Calculated properties

Compound & Case & Method & Remark & Result \\
\hline
ZrCl$_{4}$ on Si(100)(2×1) with a single OH and a single H on each dimer, the OH groups aligned on one side of the row & coverage 0.85 per nm², intact & RPA+rSE@PBEsol//r2SCAN+rVV10 & not checked against measurements & adsorption energy (negative if bound) -1.39 eV \\
aniline adsorbed on amorphous SiO2 with 4.1 Si-CH3 per nm² & coverage 0.69 per nm², intact & CCSD(T)-corrected RPA+rSE//r2SCAN+rVV10 & not checked against measurements; the cluster correction is less sure than usual; one small patch, and a learned potential made the glass & adsorption energy (negative if bound) -0.72 eV \\
AlCpI2 adsorbed on Al/Co-terminated CoAl(110) & - & optB88-vdW//rev-vdW-DF2 & the same calculation in rev-vdW-DF2 missed its lab check; a bond is so stretched that an adsorbate may be little more than its pieces; close to its periodic image, so may depend on the cell's size & adsorption energy (negative if bound) -3.92 eV; formation energy (against Al(s), CH4(g), HI(g) and H2(g)) -0.24 eV \\
Ti(CH$_{3}$)Cl$_{3}$ on the Si/Ti-terminated C54 TiSi$_{2}$(131) surface (a < b < c setting) & - & optB88-vdW//rev-vdW-DF2 & the same calculation in rev-vdW-DF2 missed its lab check; some starts fell apart, so it may be short-lived & adsorption energy (negative if bound) -3.13 eV; formation energy (against Ti(s), CH4(g), HCl(g) and H2(g)) -6.30 eV \\